DFT results

| Compound | Symmetry | System | Functional | Result | measured |
|---|---|---|---|---|---|
| Hf3 S1 Se3 Te2 | Cm | biaxially strained by +0.8% in the (100) plane | HSE06+D3(BJ) | calculated smallest direct gap 0.815 eV | - |
| zinc-blende SiGe | F-43m | under uniaxial strain of +2% in the [001] direction | DFT-LDA | calculated smallest direct gap 1.512 eV | - |
| xenon | Fm-3m | pressure: 4 GPa | GW (G₀W₀@HSE06) | calculated smallest direct gap 9.457 eV | Xe (solid, Fm-3m) at ambient pressure: band gap 9.32 eV (4.2 K, exciton absorption series limit) |
| disilicon hexabromide | R-3 | same cell size and shape as SiI3 | DD-r2SCANH | calculated smallest direct gap 7.478 eV | - |
| Ca1 O5 Ti2 | P-1 | - | GGA-PBEsol | calculated smallest direct gap 2.990 eV | - |
| Hg1 K1 Rb1 Te1 | F-43m | - | HSE06 hybrid DFT | calculated smallest direct gap 2.472 eV; hole mass (harmonic mean over directions) 0.627 m_e; shear modulus (Hill average) 8.42 GPa; Young's modulus (Hill average) 21.08 GPa; elastic constant C11 23.43 GPa; elastic constant C12 9.48 GPa | - |
| AuCl3 | P21/c | +0.75% biaxial strain in the (001) plane | GW (G₀W₀@r2SCAN) | calculated smallest direct gap 3.279 eV; median energy of the optical transitions 7.887 eV | - |
| As1 H1 Rb2 Sn1 | P2_1/m | - | HSE06 hybrid DFT | calculated smallest direct gap 1.056 eV | - |
| Al1 F6 Rb3 | I4/m | - | evGW@r2SCAN | calculated smallest direct gap 11.46 eV | - |
| Ag1 Ga1 P2 Se6 | P-31c | - | HSE06+D3 | calculated smallest direct gap 1.591 eV | Ag1 Ga1 P2 Se6 (α, orthorhombic, Pbca): band gap 2.6 eV |
| Cd1 Sb2 | I4_122 | - | HSE06 hybrid DFT | calculated smallest direct gap 0.687 eV | - |
| Cd1 Hg2 Mg1 Se4 | P3m1 | - | PBEsol0 | calculated smallest direct gap 1.113 eV | - |
| γ-Ge2SiN4 | - | biaxially strained by -0.75% in the (001) plane | GGA-PBEsol | calculated smallest direct gap 1.596 eV | - |
| Cd8 Mg2 S6 Se3 Te1 | Pm | pressure: 4 GPa | GLLB-SC | calculated smallest direct gap 1.932 eV | - |
| Ag2 Se3 | Fdd2 | - | HSE06 hybrid DFT | calculated smallest direct gap 1.023 eV | - |
| W2SO5 | P4mm | +1.2% shear strain between [001] and [110] | HSE12 | calculated smallest direct gap 2.208 eV | - |
| carbon | C2/m | under uniaxial strain of -0.5% in the [100] direction | mBJ | calculated smallest direct gap 5.378 eV | unstrained C (diamond, Fd-3m): smallest direct gap 7.4 eV (single crystal, 300 K, type IIa, optical) |
| Bi1 O2 P1 Sr5 | Cm | same cell size and shape as Ba5BiPO2 | HSEsol | calculated smallest direct gap 1.282 eV; median energy of the optical transitions 3.450 eV | - |
| Al2 S1 Se1 Te1 | Cm | same cell size and shape as Ga2SSeTe | DD-RSH-CAM | calculated smallest direct gap 2.510 eV | - |
| Ge1 Hf1 O3 | R3m | - | HSE06 hybrid DFT | calculated smallest direct gap 4.798 eV; shear modulus (Hill average) 52.46 GPa; Young's modulus (Hill average) 139.2 GPa; elastic constant C11 265.9 GPa; elastic constant C12 144.8 GPa; elastic constant C13 86.21 GPa | - |
| Na2H4InO4Br | P4/nmm | on the lattice of Na2H4InO4Cl | SCAN | calculated smallest direct gap 3.886 eV | - |
| Cd3 Hg1 S4 | R3m | biaxially strained by +2% in the (11-20) plane | r2SCAN meta-GGA | calculated smallest direct gap 0.733 eV | - |
| Se2 Sr2 Te1 | I4/mmm | pressure: 1 GPa | M08-HX | calculated smallest direct gap 4.503 eV | - |
| Ga6AlN3As4 | Imm2 | +3.38% shear strain between [010] and [001] | HSE06 hybrid DFT | calculated smallest direct gap 0.416 eV | - |
| C14H4S12 | P-1 | pressure: 6 GPa | HSE06+D3 | calculated smallest direct gap 1.486 eV | - |
| In3Ga4AlAs8 | Pm | - | r2SCAN+rVV10 | calculated smallest direct gap 0.289 eV | - |
| Ba1 Ca1 Cd1 Sb2 | Cmc2_1 | - | M11 | calculated smallest direct gap 5.406 eV | - |
| Al2 Mg1 O6 Sn1 | P-3m1 | pressure: 6 GPa | r2SCANh | calculated smallest direct gap 1.583 eV; median energy of the optical transitions 12.31 eV | - |
| KZnSbBr2Cl4 | C2 | - | HSE06 hybrid DFT | calculated smallest direct gap 4.078 eV | - |
| Br5 Cs2 O1 Ta1 | I4mm | pressure: 3 GPa | ωB97X | calculated smallest direct gap 7.711 eV | - |
| LuAlTa2O8 | P2 | - | HSE06 hybrid DFT | calculated smallest direct gap 5.506 eV; median energy of the optical transitions 10.20 eV | - |
| trirutile-type MgBi2O6 | - | - | HSE12 | calculated smallest direct gap 1.421 eV | optical gap 1.61 eV (diffuse reflectance) |